Computed values

Task: estimate the r2SCAN meta-GGA result for Ca3Pt3Ge [C2/m].
Answer: interband ε2 (0.5 eV) 54, interband ε2 (0.75 eV) 42, interband ε2 (1 eV) 32, interband ε2 (1.25 eV) 21, interband ε2 (1.5 eV) 20 and interband ε2 (2 eV) 13

Q: What does r2SCAN meta-GGA give for Mg2Pd5Zn [Pbam]?
A: The interband ε2 (3 eV) is 9.7 and the interband ε2 (5 eV) is 4.7.